Simulation summary

r²SCAN predicts that interstitial Na at the threading edge (a-type) dislocation in ZnO (P63mc) (Burgers vector 1/3⟨11-20⟩, line along [0001], glide plane (1-100), core structure: 8 ring, one defect per 10.4 Å of line) has a distance from Na to its nearest atom (at the core, charge +1) of 2.17 Å, a Löwdin charge of Na (at the core, charge +1) of 0.67 e, a distance of its best site from the core's centre (charge +1) of 3.1 Å and an excess Voronoi volume of its best site in the clean core (charge +1) of 1.2 %.